Computed values

wurtzite indium mononitride (P63mc), Cu in an interstitial position (Cu_{i})
functional: DD-RSH-CAM + a hydrogenic model with r²SCAN's band mass
remark: an unsure finite-size correction; a lower state may be missing; less sure for a partly filled d or f shell; this method missed its lab check
(+1/0) CTL above the VBM: 0.68 eV
(+1/0) CTL below the CBM: 0.00 eV

amorphous Ga-Zn oxide (Ga:Zn = 1:2), Ga atom (bonded to 4 O; 3.74 Å from the defect) at interstitial H (charge -1; as a hydroxyl; nearest metals Ga at 2.3 Å, Zn at 2.4 Å, Ga at 2.7 Å, Ga at 2.8 Å and Zn at 2.9 Å)
functional: r2SCAN
remark: such values missed their lab check; a learned potential made the glass; metals trap two of the electrons, and in HSE06 such forms are almost never as stable as charge +1
nuclear quadrupole coupling constant C_Q of ⁷¹Ga: 15.6 MHz
quadrupolar asymmetry parameter ηQ: 0.23

SiH2(ads) on Si-terminated MoSi2(112), tetragonal phase
functional: rev-vdW-DF2
net Bader charge of the adsorbate: 0.16 e
work function change upon adsorption at one adsorbate per 1.24 nm²: 0.03 eV
highest-frequency harmonic mode of the adsorbate: 2124 cm-1

the gas-phase dissociative electron attachment e⁻ + GaCpMe2 → GaCpMe + CH3⁻
functional: B2GP-PLYP-D3(BJ)//ωB97X-D3(BJ)
remark: not checked against measurements
thermodynamic energy threshold E_thr at 0 K: 3.16 eV

surface reaction CH2NC(CH3)NC_ads → CHNC(CH3)NC_ads + H_ads on single-crystal Rh(111)
functional: r²SCAN+rVV10//rev-vdW-DF2
remark: the same calculation in rev-vdW-DF2 missed its lab check; the slab's lower magnetic state isn't used
barrier height from the adsorbed reactant to the transition state: 0.35 eV

amorphous Ga-Zn-O with Ga:Zn = 1:5, O atom (bonded to 4 Zn; 2.75 Å from the defect) at interstitial H (charge -1; as H on metal; nearest metals Zn at 1.7 Å, Zn at 2.0 Å, Zn at 2.2 Å, Zn at 3.0 Å and Ga at 3.2 Å)
functional: r2SCAN
remark: such values missed their lab check; a learned potential made the glass; usually not the lowest form at this charge
¹⁷O quadrupole coupling C_Q (eQV_zz/h): 1.92 MHz
quadrupolar asymmetry parameter ηQ: 0.29

free pair of neutral nickel and palladium atoms, lowest-energy electronic solution found, vs. two non-interacting atoms
functional: scalar-relativistic r²SCAN
remark: not checked against measurements
interatomic potential at 0.7 Å: 571.3 eV
interatomic potential at 0.8 Å: 332.0 eV
interatomic potential at 0.9 Å: 201.5 eV
interatomic potential at 1 Å: 124.6 eV
interatomic potential at 1.1 Å: 77.19 eV
interatomic potential at 1.2 Å: 47.46 eV

the reaction MoCl4* → MoCl3* + Cl* on Mo(111)
functional: rev-vdW-DF2
remark: this method missed its lab check; it probably has a faster way to split; the saddle is mainly another motion than the bond's breaking; further bonds break past the saddle
barrier height from the adsorbed reactant to the transition state: 0.07 eV
apparent activation energy relative to the gas-phase reactant: -5.59 eV

alpha-quartz SiO2 (P3221), C on Si's site next to interstitial Cu, charge 0, spin 1/2, about C2 symmetry, nucleus: Cu with 2 O at 1.78 Å and 1 C at 1.91 Å, part of the defect and with the most spin
functional: r²SCAN on HSE06 geometries
spin density integrated over the atom's Voronoi cell: 0.551 electrons

the aqueous cleavage of the Ge-H bond of GeH2(GeH3)-H (a cluster model of germanium) by F⁻, 3 further explicit waters, etchant at 1 mol/L, direct path with no adduct
functional: LC-ωPBE-D3(BJ)/SMD//B3LYP-D4
remark: this method missed its lab check; the change with temperature is unreliable; ωB97M-V's barriers for Ge and SiGe are far above those from measured etch rates
base-10 logarithm of the per-bond Eyring rate in s⁻¹ at 80 °C and an etchant concentration of 1 mol L⁻¹: -15.3

Sb in place of one Co atom 2.1 Å below the Al/Co-terminated CoAl(110) surface
functional: r²SCAN+rVV10 on rescaled rev-vdW-DF2 geometries
remark: the same calculation in rev-vdW-DF2 missed its lab check on pure metals; the slab may have a lower magnetic state; metastable, as a structure with a displaced host atom lies over 1 eV lower
reaction energy for substituting Sb for Co, consuming SbH3(g) and releasing 3/2 H2(g) and ferromagnetic Co(s): 1.92 eV
impurity segregation energy, E(this site) − E(same site type 4.1 Å deep): -1.57 eV

Si dangling bond back-bonded to three O atoms near the interface of SiO2 on Si0.75Ge0.25(110) strained to Si, 4.3 Å into the amorphous SiO2 from interface 2, total charge 0, reaction: Si• + H2O → Si-OH + H
functional: r2SCAN
remark: one path at one site in one model; an end point may not be fully relaxed; not checked against measurements
energy of the initial state with respect to the neutral dangling bond plus free H2O: -0.13 eV
energy at the top of the minimum-energy path relative to the unreacted neutral dangling bond and isolated H2O: 0.02 eV
formation energy of the final state from the neutral dangling bond and gas-phase H2O: -0.75 eV

gas-phase dissociative electron attachment e⁻ + Si(OMe)3(OtBu) → Si(OMe)2(OtBu)⁻ + OCH3
functional: PBE0-D3(BJ)//ωB97X-D3(BJ)
remark: not checked against measurements
thermodynamic energy threshold E_thr at 0 K: 3.76 eV

gas-phase release of a singly charged bromine cation from GeBr2⁺ to form GeBr
functional: ωB97M-V//ωB97X-D3(BJ)
remark: not checked against measurements
dissociation energy D_0: 5.41 eV

bare hexagonal La2O3(0001), reaction La* + 3 Hhfac(g) → La vacancy holding 3 H + La(hfac)3(g) at a top La atom (originally bonded to 6 O), 1.20 nm² cell
functional: rev-vdW-DF2//r²SCAN+rVV10
remark: r2SCAN+rVV10 missed its lab check on which materials etch
overall reaction energy per atom removed: -2.16 eV

α-AlF3(01-12) with one extra AlF3 formula unit, ligand transfer F* + HBr → Br* + HF, which hands Br to the added Al atom (originally bonded to 5 F), simulation cell with a 1.92 nm² cross-section parallel to the surface
functional: r²SCAN+rVV10
equilibrium length of the newly formed Br-Al bond in the optimized product structure: 2.22 Å

tetragonal polymorph of Hf0.5Zr0.5O2 (P42/nmc) with germanium replacing 6.25% of the host cations, polar-phase (111) in-plane lattice, ε∥ = -3%, this phase in its lowest-energy epitaxial orientation, single quasirandom Hf15Zr15Ge2O64 supercell
functional: r²SCAN+rVV10
remark: the tetragonal cell is distorted, and is tetragonal only on average
CN_eff(O): 3.0
mean bond length around O: 2.090 Å

oxidative reaction of H2O2 with the Si–H bond of Si(SiH3)(SnH3)(OH)–H (a molecular model of SiGeSn) in aqueous medium, etchant conc. 1 M, single-step oxidation, 3 added explicit H₂O
functional: ωB97M-V/SMD//B3LYP-D4
remark: this method missed its lab check; B3LYP-D4 and ωB97M-V disagree, so the saddle may be misplaced; a lower path may exist; probably too high, as this functional overestimates saddles with a long O-O bond
gas-phase electronic contribution to ΔG‡ at 25 °C: 67.5 kJ/mol
continuum solvation contribution to ΔG‡ at 25 °C: 48.8 kJ/mol
ΔZPE term of the free-energy barrier ΔG‡ at 25 °C: -5.7 kJ/mol
thermal enthalpy component of the free energy barrier at 25 °C: 0.3 kJ/mol
entropy term (-TΔS) of the free energy barrier at 25 °C: 51.2 kJ/mol

isolated slab of 6 cation layers cut parallel to the (100) plane of β-Ga2O3 (space group C2/m), ε∥ = -2% (biaxial), both faces clean, (hkl) in the 12.2 × 3.0 × 5.8 Å setting
functional: r²SCAN+rVV10
remark: the same calculation in HSE06 missed its lab check; the k-mesh can miss a band edge
IP (bulk VBM, average of both sides): 7.38 eV

clean (111) surface of aluminum, Hf atom (bonded to 4 Cl, and to 3 Al of the surface) of intact adsorbed HfCl4, θ = 0.91 nm⁻²
functional: RPBE ΔSCF on r²SCAN+rVV10 geometries
remark: its lab check passed, but had no case like this; its calibration, in a metal, may not carry over; less sure for a transition metal in a compound
Hf 4f7/2 core-level binding energy (CLBE, Fermi-level reference, aligned to one measured peak): 15.77 eV

OCHCHCO adsorbed on the Co(0001) surface
functional: RPBE//rev-vdW-DF2
remark: the same calculation in rev-vdW-DF2 missed its lab check
binding energy to the surface (negative if bound): -0.44 eV
energy of formation from H2O(g), CH4(g) and H2(g): 5.79 eV

bare ruthenium(0001), TiCl4 adsorbed on a full inhibitor layer of acetylacetone (enol) (bound by Hacac → C5H7O2* + ½ H2; 2.5 per nm²), cell footprint 1.57 nm²
functional: transition-state theory on r²SCAN+rVV10
remark: not checked against measurements; with estimated vibrations
Arrhenius E_des for intact molecular desorption at 250 °C: 0.69 eV
log10 of the prefactor of molecular desorption in s⁻¹ at 250 °C: 16.2
decadic logarithm of the molecular desorption rate constant in s⁻¹ at 150 °C: 7.9
decadic logarithm of the molecular desorption rate constant in s⁻¹ at 250 °C: 9.5
decadic logarithm of the molecular desorption rate constant in s⁻¹ at 350 °C: 10.6

cubic diamond (carbon), vanadium at a substitutional site, minimum-energy configuration at every charge state
functional: DD-r²SCAN
lowest principal elastic dipole moment at charge 0 (positive sign: defect expands the lattice): 29.6 eV
intermediate principal elastic dipole component, charge 0 (sign convention: positive = expansive): 29.6 eV
largest eigenvalue of the defect force-dipole tensor at charge 0 (positive when the defect expands the lattice): 36.6 eV

LiAg2Ge (Fm-3m)
functional: r²SCAN + Boltzmann transport
remark: this method missed its lab check; the phonons aren't converged
intrinsic (phonon-limited) resistivity ρ at 295 K: 13.3 μΩ·cm
intrinsic (phonon-limited) resistivity ρ at 373 K: 17.0 μΩ·cm
intrinsic (phonon-limited) resistivity ρ at 673 K: 30.9 μΩ·cm